Computed values

DFT-PBE predicts that Cs5CrS4 [P42/nmc] has a calculated density of 3.36 g/cm3, a decomposition energy (negative if stable) of 63 meV/atom and a cohesive energy of 2.92 eV atom⁻¹.

r2SCAN+U gives nickel vanadium fluoride (NiVF4) [Cmmm, no. 65] a formation energy of -2.65 eV atom⁻¹.

DFT-r2SCAN predicts that K2P4O11 [Fdd2] has a net magnetization of 0.00 μB per atom.

DFT-PBE gives silver palladium fluoride (AgPdF6) [P-1, no. 2] an average volume per atom of 14.6 Å³ per atom.

DFT-r2SCAN gives ytterbium cobalt carbide (YbCoC2) [Amm2, no. 38] an average volume per atom of 11.7 Å³ per atom.

r2SCAN+rVV10 gives ThI3Cl [P21/c, no. 14] a formation energy of -1.70 eV atom⁻¹.

DFT-HSE06 predicts that lithium europium fluoride (LiEuF3) [P63/m, no. 176] has a formation energy of -3.53 eV atom⁻¹.

DFT-PBE gives yttrium iron oxide (Y3FeO6) [Cmc21, no. 36] a largest atomic magnetic moment of 3.46 μ_B, a saturation magnetic polarisation Js of 0.00 T and an energy of the lowest non-ferromagnetic order relative to the ferromagnetic state of -2 meV per magnetic atom.